Computed values

Im-3m W(110) on F-43m CuCl(110); r2SCAN+rVV10 with HSE06 band edges (remark: this method failed a lab check: a barrier's change between two metals on one substrate); barrier height Φ_Bn 1.32 eV; barrier height Φ_Bp 1.04 eV
film of tetragonal Hf2Ge(112) on orthorhombic AlGaN2(010) [wurtzite (10-10)]; r2SCAN+rVV10 with HSE06 band edges (remark: this method failed a lab check: a barrier's change between two metals on one substrate); barrier height Φ_Bn 1.52 eV; barrier height Φ_Bp 2.87 eV
GaN/a-Sc0.6Si0.4O1.46N0.16 interface; r2SCAN with hybrid band edges (remark: a learned potential made the glass; this method failed a lab check: barrier for electrons); conduction band offset (Sc0.6Si0.4O1.46N0.16 relative to GaN) 2.52 eV
Fm-3m Ag(100) on I4/mmm Ca4As2O(001); r2SCAN+rVV10 with HSE06 band edges (remark: this method failed a lab check: a barrier's change between two metals on one substrate); barrier height Φ_Bn 0.501 eV; barrier height Φ_Bp 1.36 eV
film of hexagonal SrPd5(0001) on monoclinic Ta2O5(100); r2SCAN+rVV10 with HSE06 band edges (remark: this method failed a lab check: a barrier's change between two metals on one substrate); barrier height Φ_Bn 0.496 eV; barrier height Φ_Bp 4.19 eV
film of orthorhombic CrB(010) on hexagonal MoSe2(0001); r2SCAN+rVV10 with HSE06 band edges (remark: this method failed a lab check: a barrier's change between two metals on one substrate); barrier height Φ_Bn 0.438 eV; barrier height Φ_Bp 0.963 eV
NiGe/BAs(001) interface; r2SCAN with HSE06 band edges (remark: this method failed a lab check: a barrier's change between two contacts on one III–V crystal; this method failed a lab check: a barrier's change between two nitrides or other such compounds on Si or Ge); barrier height Φ_Bn 1.41 eV; barrier height Φ_Bp 0.348 eV
Fm-3m Co2MnGe(111) on Fm-3m Na2Se(111); r2SCAN+rVV10 with HSE06 band edges (remark: this method failed a lab check: a barrier's change between two metals on one substrate); barrier height Φ_Bn 0.368 eV; barrier height Φ_Bp 2.58 eV
film of hexagonal Ni3N(0001) on monoclinic In6S7(001); r2SCAN+rVV10 with HSE06 band edges (remark: this method failed a lab check: a barrier's change between two metals on one substrate); barrier height Φ_Bn -0.0961 eV; barrier height Φ_Bp 0.801 eV
film of C49 ZrSi2(010) on cubic Rb2TeCl6(100); r2SCAN+rVV10 with HSE06 band edges (remark: this method failed a lab check: a barrier's change between two metals on one substrate); barrier height Φ_Bn 1.27 eV; barrier height Φ_Bp 1.81 eV
film of cubic CoGa(110) on half-Heusler NbFeSb(110); r2SCAN+rVV10 with HSE06 band edges (remark: this method failed a lab check: a barrier's change between two metals on one substrate); barrier height Φ_Bn 0.296 eV; barrier height Φ_Bp 0.960 eV
film of bcc V(100) on rocksaline MgMoN2(10-10), coincidence cell 4; r2SCAN+rVV10 with HSE06 band edges (remark: this method failed a lab check: a barrier's change between two metals on one substrate); barrier height Φ_Bn 1.30 eV; barrier height Φ_Bp -0.0165 eV
film of trigonal Ta2C(0001) on rock-salt LiF(100), coincidence cell 2; r2SCAN+rVV10 with HSE06 band edges (remark: this method failed a lab check: a barrier's change between two metals on one substrate); barrier height Φ_Bn 4.95 eV; barrier height Φ_Bp 6.90 eV
P6/mmm YSi2(11-20) on I-42d SiO2(001); r2SCAN+rVV10 with HSE06 band edges (remark: this method failed a lab check: a barrier's change between two metals on one substrate); barrier height Φ_Bn 2.68 eV; barrier height Φ_Bp 5.15 eV
film of cubic MgPd(100) on tetragonal BaTiO3(100); r2SCAN+rVV10 with HSE06 band edges (remark: this method failed a lab check: a barrier's change between two metals on one substrate); barrier height Φ_Bn 0.00725 eV; barrier height Φ_Bp 3.28 eV
Cu(111)–V2O5(001) interface; r2SCAN+rVV10 with HSE06 band edges; barrier height Φ_Bn 0.469 eV
film of fcc Al(111) on cubic SrF2(111); r2SCAN+rVV10 with HSE06 band edges (remark: this method failed a lab check: a barrier's change between two metals on one substrate); barrier height Φ_Bn 1.98 eV; barrier height Φ_Bp 7.09 eV
monolayer MoSSe (S side down) on Au(100); r2SCAN+rVV10 with HSE06 band edges (remark: this method failed a lab check: a barrier's change between two contacts, against spectra); barrier height Φ_Bn 0.516 eV; barrier height Φ_Bp 1.43 eV
film of orthorhombic YSi(001) on tetragonal Sr2ZnN2(001), coincidence cell 2; r2SCAN+rVV10 with HSE06 band edges (remark: this method failed a lab check: a barrier's change between two metals on one substrate); barrier height Φ_Bn 0.143 eV; barrier height Φ_Bp 1.48 eV
Pm-3m MgAu(111) on P63/mmc YSF(0001); r2SCAN+rVV10 with HSE06 band edges (remark: this method failed a lab check: a barrier's change between two metals on one substrate); barrier height Φ_Bn 0.274 eV; barrier height Φ_Bp 3.26 eV
film of cubic VH2(110) on orthorhombic Sr3GeO(100); r2SCAN+rVV10 with HSE06 band edges (remark: this method failed a lab check: a barrier's change between two metals on one substrate); barrier height Φ_Bn 0.556 eV; barrier height Φ_Bp 0.102 eV
film of cubic Cu3Au(110) on trigonal BaMg2P2(0001); r2SCAN+rVV10 with HSE06 band edges (remark: this method failed a lab check: a barrier's change between two metals on one substrate); barrier height Φ_Bn 0.381 eV; barrier height Φ_Bp 1.38 eV
HfGe2 on CdTe(110); r2SCAN with HSE06 band edges (remark: this method failed a lab check: a barrier's change between two contacts on one III–V crystal; this method failed a lab check: a barrier's change between two nitrides or other such compounds on Si or Ge); barrier height Φ_Bn 0.297 eV; barrier height Φ_Bp 0.946 eV
film of fcc Au(111) on rhombohedral B6P(0001); r2SCAN+rVV10 with HSE06 band edges (remark: this method failed a lab check: a barrier's change between two metals on one substrate); barrier height Φ_Bn 1.53 eV; barrier height Φ_Bp 1.67 eV
film of tetragonal Pd4S(100) on olivine-type BeAl2O4(101); r2SCAN+rVV10 with HSE06 band edges (remark: this method failed a lab check: a barrier's change between two metals on one substrate); barrier height Φ_Bn 4.91 eV; barrier height Φ_Bp 3.49 eV
Cu(111)–rutile-type TiO2(101) interface; r2SCAN+rVV10 with HSE06 band edges; barrier height Φ_Bn 0.477 eV
W(110) on Y2O3(110) (bixbyite structure); r2SCAN+rVV10 with HSE06 band edges; barrier height Φ_Bn 1.94 eV
NiSi2(110)/arsenene monolayer contact; r2SCAN+rVV10 with HSE06 band edges (remark: this method failed a lab check: a barrier's change between two contacts, against spectra); barrier height Φ_Bn 0.675 eV; barrier height Φ_Bp 1.43 eV
Ni(111) on SnO2-ended BaSnO3(001) (cubic perovskite structure); r2SCAN+rVV10 with HSE06 band edges; barrier height Φ_Bn 0.00663 eV
TiN(110)/GaSe monolayer contact; r2SCAN+rVV10 with HSE06 band edges (remark: the sheet didn't stay whole; this method failed a lab check: a barrier's change between two contacts, against spectra); barrier height Φ_Bn 0.893 eV; barrier height Φ_Bp 2.10 eV
film of bcc Mo(100) on cubic Lu2O3(100); r2SCAN+rVV10 with HSE06 band edges (remark: this method failed a lab check: a barrier's change between two metals on one substrate); barrier height Φ_Bn 1.45 eV; barrier height Φ_Bp 4.26 eV
CoAl(110) on ZrO2(110) (polar orthorhombic hafnia structure); r2SCAN+rVV10 with HSE06 band edges; barrier height Φ_Bn 1.97 eV